DFT results

| Formula | Symmetry | Case | Theory | Electron affinity [eV] |
|---|---|---|---|---|
| Sr2MgH6 | - | slab model of the (10-10) surface, thickness t ≈ 9 Å (ordered-cell indices), I substitution at the outermost H sites | r2SCAN | 2.86 |
| (110) calcium sulfate surface | F-43m, No. 216 | 6.0 Å thick film | PBE | 2.31 |
| (11-20) AlInN2 surface | R3m, No. 160 | 8.2 Å thick film | PBE | 4.25 |
| (001) monoclinic GaAlO3 surface | C2/m, No. 12 | 22.2 Å thick film | PBEsol | 4.76 |
| K3P | P63/mmc | (0001) surface, 20.3 Å film | PBE | 1.86 |
| HfS2 | - | sheet | PBEsol | 5.21 |
| InP | - | (110) film, about 10 Å thick | HSE06@PBE | 3.88 |
| HfSnPt2S8 | - | 2D form | PBEsol | 5.22 |